Calculated properties

| Formula | System | Theory | Remark | Result |
|---|---|---|---|---|
| O vacancy near the amorphous Al2O3/amorphous SiO2 interface | 0.9 Å into the amorphous SiO2 from interface 1, total charge 0, reaction: Si-Si + H2O → Si-OH + H-Si | HISS | one path at one site in one model; an end point may not be fully relaxed; more than one step, with one saddle converged; not checked against measurements | energy of the transition state relative to the neutral site alone and H2O in the gas 1.99 eV |
| an O vacancy near the interface of amorphous SiO2 on monolayer MoS2 | 4.5 Å into the amorphous SiO2 from interface 1, total charge 0, reaction: Si-Si + H2O → Si-OH + H-Si | r2SCAN+rVV10 | one path at one site in one model; may include a change elsewhere in the stack; not checked against measurements | energy of the transition state relative to the neutral site alone and H2O in the gas 1.44 eV |
| regular Si-O bond near the interface of HfO2/nitrided SiO2 on Si(001) | 1.4 Å into the amorphous SiO2 from interface 2, the first interface of SiO2 with HfO2, total charge 0, reaction: Si-O + H2O → Si-OH + H-O | HSE06 | one path at one site in one model; not checked against measurements | energy of the transition state relative to the neutral site alone and H2O in the gas 1.00 eV; energy of the final state relative to the neutral site alone and H2O in the gas 0.59 eV |
| regular Si-N bond at the nitrogen-treated SiO2/4H-SiC interface, polar faces | 1.2 Å into the 4H-SiC from interface 2, the C face, (000-1), of 4H-SiC against nitrided SiO2, total charge 0, reaction: among the atoms of Si-N + H2O, a step that breaks O-H and forms N-H and Si-O | RPBE | one path at one site in one model; a more direct path may be much lower; not checked against measurements | energy of the transition state relative to the neutral site alone and H2O in the gas 2.13 eV |